{"formula": "Cs2CrBr6", "sg": "Fm-3m", "case": "+3% uniaxial strain along [110], other dimensions held", "xc": "GGA-PBEsol", "DOS near EF (about ±0.2 eV) [states/eV per atom]": 1.222, "degree of spin polarisation around EF [%]": 66.16, "largest single-site spin moment (m_max) [μ_B]": 2.196, "strain energy [meV atom⁻¹]": 1.673, "uniaxial stress (tension positive) [GPa]": 0.495}